Computed values

Calculations on SnZnS2 (space group No. 8) with MS-PBEl (remark: doubtful) yield a hole effective mass (harmonic mean over directions) of 0.501 m_0.